According to r2SCAN, FeHf6Te2 (space group P-62m) has an electron occupation of the 5d subshell per hafnium atom of 3.2, a centre of gravity of the occupied Hf 5d states with respect to the Fermi energy of -2.20 eV, an electron occupation of the 3d subshell per iron atom of 6.9, a centre of gravity of the occupied Fe 3d states with respect to the Fermi energy of -1.99 eV, an electron occupation of the 5s subshell per tellurium atom of 1.5 and a centre of gravity of the occupied Te 5s states with respect to the Fermi energy of -13.59 eV.
At the r2SCAN level, beta-AlLi shows an electron occupation of the 3p subshell per aluminum atom of 2.7 and a centre of gravity of the occupied Al 3p states with respect to the Fermi energy of -3.30 eV.
According to r2SCAN, Y12Ni6Sn (space group Im-3) has an electron occupation of the 5p subshell per tin atom of 3.3 and a centre of gravity of the occupied Sn 5p states with respect to the Fermi energy of -2.12 eV.
According to r2SCAN, F7InPt (space group P2_1/c) has an electron occupation of the 5d subshell per platinum atom of 7.3, a centre of gravity of the occupied Pt 5d states with respect to the top of the valence band of -3.15 eV, an electron occupation of the 5s subshell per indium atom of 0.4, a centre of gravity of the occupied In 5s states with respect to the top of the valence band of -6.38 eV, an electron occupation of the 5p subshell per indium atom of 0.5 and a centre of gravity of the occupied In 5p states with respect to the top of the valence band of -4.74 eV.
At the r2SCAN level, Ge2PdY3Zn3 (space group P-62m) shows an electron occupation of the 4s subshell per germanium atom of 1.4, a centre of gravity of the occupied Ge 4s states with respect to the Fermi energy of -8.81 eV, an electron occupation of the 4p subshell per germanium atom of 3.5 and a centre of gravity of the occupied Ge 4p states with respect to the Fermi energy of -2.53 eV.
According to r2SCAN+rVV10, Cr2SeTe2 (space group R-3m) has an electron occupation of the 3d subshell per chromium atom of 4.8, a centre of gravity of the occupied Cr 3d states with respect to the top of the valence band of -2.43 eV, an electron occupation of the 5s subshell per tellurium atom of 1.8, a centre of gravity of the occupied Te 5s states with respect to the top of the valence band of -11.18 eV, an electron occupation of the 5p subshell per tellurium atom of 4.3 and a centre of gravity of the occupied Te 5p states with respect to the top of the valence band of -2.70 eV.
According to r2SCAN, HfIrMgPt (space group I-4m2) has an electron occupation of the 5d subshell per hafnium atom of 3.1, a centre of gravity of the occupied Hf 5d states with respect to the Fermi energy of -3.51 eV, an electron occupation of the 5d subshell per iridium atom of 8.2, a centre of gravity of the occupied Ir 5d states with respect to the Fermi energy of -3.06 eV, an electron occupation of the 5d subshell per platinum atom of 9.0 and a centre of gravity of the occupied Pt 5d states with respect to the Fermi energy of -4.24 eV.
At the r2SCAN level, NPdRuSr2 (space group P4/mmm) shows an electron occupation of the 4d subshell per ruthenium atom of 7.2, a centre of gravity of the occupied Ru 4d states with respect to the Fermi energy of -1.83 eV, an electron occupation of the 4d subshell per palladium atom of 9.7, a centre of gravity of the occupied Pd 4d states with respect to the Fermi energy of -2.05 eV, an electron occupation of the 2p subshell per nitrogen atom of 4.2 and a centre of gravity of the occupied N 2p states with respect to the Fermi energy of -4.19 eV.
At the r2SCAN level, GaHf2Pd9 (space group P4/mmm) shows an electron occupation of the 5d subshell per hafnium atom of 2.7, a centre of gravity of the occupied Hf 5d states with respect to the Fermi energy of -3.20 eV, an electron occupation of the 4d subshell per palladium atom of 9.3, a centre of gravity of the occupied Pd 4d states with respect to the Fermi energy of -3.00 eV, an electron occupation of the 4s subshell per gallium atom of 1.3 and a centre of gravity of the occupied Ga 4s states with respect to the Fermi energy of -6.15 eV.
At the r2SCAN+rVV10 level, C22H18N2O4 (space group P-1) shows an electron occupation of the 2p subshell per nitrogen atom of 3.6 and a centre of gravity of the occupied N 2p states with respect to the top of the valence band of -4.14 eV.
According to r2SCAN, GaScTi (space group P4/nmm) has an electron occupation of the 4p subshell per gallium atom of 2.8 and a centre of gravity of the occupied Ga 4p states with respect to the Fermi energy of -1.70 eV.
At the r2SCAN level, Ir2SnTi2 (space group P4/mbm) shows an electron occupation of the 3d subshell per titanium atom of 2.8, a centre of gravity of the occupied Ti 3d states with respect to the Fermi energy of -2.61 eV, an electron occupation of the 5d subshell per iridium atom of 8.0, a centre of gravity of the occupied Ir 5d states with respect to the Fermi energy of -3.32 eV, an electron occupation of the 5s subshell per tin atom of 1.4 and a centre of gravity of the occupied Sn 5s states with respect to the Fermi energy of -8.16 eV.
At the r2SCAN level, ordered Ba1.5Sr3.5Ga2 (space group C2/m) shows an electron occupation of the 5p subshell per barium atom of 6.0, a centre of gravity of the occupied Ba 5p states with respect to the Fermi energy of -14.39 eV, an electron occupation of the 4s subshell per gallium atom of 1.7, a centre of gravity of the occupied Ga 4s states with respect to the Fermi energy of -5.40 eV, an electron occupation of the 4p subshell per gallium atom of 3.5 and a centre of gravity of the occupied Ga 4p states with respect to the Fermi energy of -0.71 eV.
According to r2SCAN, CuGeMgPd (space group F-43m) has an electron occupation of the 4d subshell per palladium atom of 9.5, a centre of gravity of the occupied Pd 4d states with respect to the Fermi energy of -3.62 eV, an electron occupation of the 3d subshell per copper atom of 9.8, a centre of gravity of the occupied Cu 3d states with respect to the Fermi energy of -3.43 eV, an electron occupation of the 4s subshell per germanium atom of 1.6 and a centre of gravity of the occupied Ge 4s states with respect to the Fermi energy of -9.09 eV.
According to r2SCAN+U, Cu3Ni2O6Rh (space group C2/m) has an electron occupation of the 2p subshell per oxygen atom of 5.0 and a centre of gravity of the occupied O 2p states with respect to the Fermi energy of -4.25 eV.
At the r2SCAN level, AsMgPd6 (space group P4/mmm) shows an electron occupation of the 4d subshell per palladium atom of 9.3, a centre of gravity of the occupied Pd 4d states with respect to the Fermi energy of -2.67 eV, an electron occupation of the 4s subshell per arsenic atom of 1.8, a centre of gravity of the occupied As 4s states with respect to the Fermi energy of -11.11 eV, an electron occupation of the 4p subshell per arsenic atom of 3.2 and a centre of gravity of the occupied As 4p states with respect to the Fermi energy of -4.93 eV.
At the r2SCAN+rVV10 level, ordered Cs2K0.5Na0.5Sb (space group P-6m2) shows an electron occupation of the 5p subshell per antimony atom of 4.7 and a centre of gravity of the occupied Sb 5p states with respect to the top of the valence band of -0.42 eV.
According to r2SCAN+U, BrCuLaNb2O7 (space group P4/mmm) has an electron occupation of the 5d subshell per lanthanum atom of 1.1, a centre of gravity of the occupied La 5d states with respect to the top of the valence band of -3.67 eV, an electron occupation of the 4f subshell per lanthanum atom of 0.2, a centre of gravity of the occupied La 4f states with respect to the top of the valence band of -2.58 eV, an electron occupation of the 3d subshell per copper atom of 9.2 and a centre of gravity of the occupied Cu 3d states with respect to the top of the valence band of -4.01 eV.
According to r2SCAN, Ca3Zn2In3 (space group Cmcm) has an electron occupation of the 3d subshell per zinc atom of 10, a centre of gravity of the occupied Zn 3d states with respect to the Fermi energy of -7.30 eV, an electron occupation of the 5s subshell per indium atom of 1.5, a centre of gravity of the occupied In 5s states with respect to the Fermi energy of -5.40 eV, an electron occupation of the 5p subshell per indium atom of 3.2 and a centre of gravity of the occupied In 5p states with respect to the Fermi energy of -1.77 eV.
According to r2SCAN, Ba6Pd2PtRh (space group R3) has an electron occupation of the 5d subshell per platinum atom of 9.5 and a centre of gravity of the occupied Pt 5d states with respect to the Fermi energy of -2.74 eV.
At the r2SCAN level, F7HfRb3 (space group Cm) shows an electron occupation of the 4p subshell per rubidium atom of 6.0, a centre of gravity of the occupied Rb 4p states with respect to the top of the valence band of -6.91 eV, an electron occupation of the 5d subshell per hafnium atom of 1.4, a centre of gravity of the occupied Hf 5d states with respect to the top of the valence band of -2.27 eV, an electron occupation of the 2p subshell per fluorine atom of 5.7 and a centre of gravity of the occupied F 2p states with respect to the top of the valence band of -1.15 eV.
At the r2SCAN+U level, CoO4Rb3 (space group Imm2) shows an electron occupation of the 4p subshell per rubidium atom of 5.9, a centre of gravity of the occupied Rb 4p states with respect to the top of the valence band of -10.55 eV, an electron occupation of the 3d subshell per cobalt atom of 6.8, a centre of gravity of the occupied Co 3d states with respect to the top of the valence band of -4.22 eV, an electron occupation of the 2p subshell per oxygen atom of 5.0 and a centre of gravity of the occupied O 2p states with respect to the top of the valence band of -2.54 eV.
At the r2SCAN level, Ni5SiZn2 (space group I4/mmm) shows an electron occupation of the 3d subshell per nickel atom of 9.0, a centre of gravity of the occupied Ni 3d states with respect to the Fermi energy of -2.03 eV, an electron occupation of the 3d subshell per zinc atom of 10, a centre of gravity of the occupied Zn 3d states with respect to the Fermi energy of -7.61 eV, an electron occupation of the 3p subshell per silicon atom of 3.1 and a centre of gravity of the occupied Si 3p states with respect to the Fermi energy of -5.03 eV.
At the r2SCAN level, La8Al2Ge (space group C2/m) shows an electron occupation of the 4s subshell per germanium atom of 1.3, a centre of gravity of the occupied Ge 4s states with respect to the Fermi energy of -8.13 eV, an electron occupation of the 4p subshell per germanium atom of 2.8 and a centre of gravity of the occupied Ge 4p states with respect to the Fermi energy of -2.10 eV.